First-principles data

With HSE06, we obtain for YHfNi (P4/nmm, #129) a calculated band gap E$_g$ of 0.00 eV.